Calculated properties

| Crystal | System | Method | Remark | Lower limit of log10 of the uptake rate on W(110) over that on TiO2 (150 °C) | Lower limit of log10 of the uptake rate on W(110) over that on TiO2 (250 °C) | Lower limit of log10 of the uptake rate on W(110) over that on TiO2 (350 °C) | Upper limit of log10 of the uptake rate on W(110) over that on TiO2 (150 °C) | Upper limit of log10 of the uptake rate on W(110) over that on TiO2 (250 °C) | Upper limit of log10 of the uptake rate on W(110) over that on TiO2 (350 °C) |
|---|---|---|---|---|---|---|---|---|---|
| clean W(110) vs. amorphous TiO2 with 4.1 OH/nm² | initial uptake of tetrakis(dimethylamido)hafnium after the inhibitor acetic acid (100 Pa; a full layer wherever it stays), precursor at 10 Pa | transition-state theory on optB88-vdW//r²SCAN+rVV10 (no better than guessing on published processes) | r2SCAN+rVV10 missed its lab check on sticking probabilities; first steps on ideal surfaces, not a film's selectivity; one patch of a glass that a learned potential made; the limits are for a further step that takes 1 s or no time; this approach missed its lab check on selectivity; uptake on TiO2 is rough; uptake on W(110) is rough | -30.1 | -24.7 | -21.0 | -21.9 | -15.5 | -11.2 |